HfMgSi2O7 (C2), point defect Ga_Si, 1/6 substitution
functional: GGA-PBEsol
theoretical widest gap near the Fermi level: 4.619 eV
theoretical gap between filled and empty levels: 0.000 eV

Y2AlSi2 (C2/m), under +1.5% of biaxial strain in the (001) plane
functional: GGA-PBE
density of states within about 0.4 eV of the Fermi level: 0.432 states/eV per atom